First-principles data

compound, symmetry, functional, remark, heat of formation [eV/atom]
Ag2Mg2CS, P4mm, PET-MAD-S 1.6 (machine-learned potential), -, 0.0
cubic Au4 Mg1 Sn1, F-43m, DFT (r2SCAN), doubtful: it includes the strain energy of another functional's geometry, -0.1
rhombohedral Ni1 Ru1 Si4, R-3m, DFT-PBE, -, -0.3
trigonal Hg3 S2 Se1, P-3m1, PET-OMAD-S (machine-learned potential), -, -0.1
cubic Mo3 Ta1, Pm-3n, PW91, -, 0.1
Pb2HfZrO6, P4/mmm, DFT (LDA), -, -3.0
tetragonal Cu1 La2 Si1, P4/mmm, DFT-PBE, -, -0.3
trigonal Ge6 Si5 Sn1, P3m1, DFT (LDA), doubtful: it includes the strain energy of another functional's geometry, 0.1